Calculated properties

homogeneous gas reaction in which GaF3 and AlI3 swap ligands to yield GaF2I and AlFI2 by ωB97X-D3(BJ) => length of the reacting Ga–F bond in the first reactant 1.73 angstrom, BO_Mayer(Ga–F) of the reacting bond in reactant 1 1.06, first reactant's Hirshfeld charge on gallium 0.83 e, r(Al-I) for the reacting bond of reactant 2 2.43 angstrom, Mayer bond order of the reacting Al-I bond in the second reactant 1.29, Hirshfeld charge at the Al center of the second reactant 0.35 e
bimolecular gas-phase abstraction step SiH3 + GaF3 → SiH3F + GaF2 by ωB97X-D3(BJ) => length of the reacting Ga–F bond in the first reactant 1.73 angstrom, BO_Mayer(Ga–F) of the reacting bond in reactant 1 1.06, first reactant's Hirshfeld charge on gallium 0.83 e
GaF3 + SiH4 → Ga(SiH3)F2 + HF silylation transition state in the gas phase, singlet path by ωB97X-D3(BJ) => length of the breaking Ga–F bond 1.94 angstrom, Mayer bond order (MBO) of the Ga–F bond being broken 0.55, length of the breaking H–Si bond 1.88 angstrom, Mayer bond order (MBO) of the H–Si bond being broken 0.39, d(Ga–Si) of the forming bond 2.56 angstrom, Mayer bond order of the developing gallium–silicon bond 0.55
product-side complex on the gas-phase ligand-exchange pathway from GaF3 + Si2H6 to GaHF2 + SiH3SiH2F, singlet by ωB97X-D3(BJ) => scissile Ga–F bond distance 2.09 angstrom, MBO of the Ga–F bond that breaks in the reaction 0.28, scissile Si–H bond distance 4.31 angstrom, MBO of the Si–H bond that breaks in the reaction 0.00, separation of the gallium and hydrogen atoms between which the reaction forms a bond 1.54 angstrom, gallium-hydrogen bond order from Mayer analysis for the bond that the reaction forms 0.97
gaseous GaFCl⁻, singlet, anion of: chlorofluorogallium by ωB97X-D3(BJ) => internuclear separation R(Ga–F) 1.859 angstrom, internuclear separation R(Ga–Cl) 2.397 angstrom, θ_Cl-Ga-F 97 deg
product-side complex on the gas-phase ligand-exchange pathway from GaF3 + Zn(C2H5)2 to Ga(C2H5)F2 + Zn(C2H5)F, singlet by ωB97X-D3(BJ) => scissile Ga–F bond distance 1.91 angstrom, MBO of the Ga–F bond that breaks in the reaction 0.50, scissile Zn–C bond distance 4.44 angstrom, MBO of the Zn–C bond that breaks in the reaction 0.00, separation of the gallium and carbon atoms between which the reaction forms a bond 1.94 angstrom, gallium-carbon bond order from Mayer analysis for the bond that the reaction forms 1.04
gaseous GaF(OH), name: fluoro(hydroxo)gallium by ωB97X-D3(BJ) => internuclear separation R(Ga–F) 1.763 angstrom, internuclear separation R(Ga–O) 1.796 angstrom, θ_F-Ga-O 115 deg
the transition state of the gas-phase ligand exchange GaF3 + BH3 → GaHF2 + BH2F, singlet path, step 2 of 2 by ωB97X-D3(BJ) => scissile Ga–F bond distance 2.17 angstrom, MBO of the Ga–F bond that breaks in the reaction 0.23, scissile B–H bond distance 1.92 angstrom, MBO of the B–H bond that breaks in the reaction 0.21, separation of the gallium and hydrogen atoms between which the reaction forms a bond 1.58 angstrom, gallium-hydrogen bond order from Mayer analysis for the bond that the reaction forms 0.75